DFT (PBEsol) gives SnC3Si6 [Cm] (remark: doubtful: the cell and its end members may not have kept one structure) an energy of mixing from Sn2Si3 and C2Si3 in the Cm structure of -53.03 meV/atom.
DFT (r2SCAN) predicts that CSi6Sn3 [#8] (remark: doubtful: the cell and its end members may not have kept one structure) has an energy of mixing from Sn2Si3 and C2Si3 in the Cm structure of 1.208 meV/atom.
TM predicts that CSi3Sn [#8] (remark: doubtful: it includes the strain energy of another functional's geometry) has an energy of mixing from Sn2Si3 and C2Si3 in the Cm structure of -4.676 meV/atom.